{"compound": "Si(100)(2×1)-Cl, one Cl atop each dimer atom", "system": "etch step (*Si)2(*SiCl)GeCl + Cl2(g) → (*Si)(*SiCl)GeCl2 + *SiCl (Cl2 breaking the Ge-Si back bond; Ge in place of the reacting Si atom), surface unit cell of 1.18 nm²", "method": "HSE06-D3(BJ)//r²SCAN+rVV10", "remark": "not checked against measurements", "E_ads before reaction (negative = bound) [eV]": -0.19, "reaction energy from the separated reactants to the product [eV]": -1.21}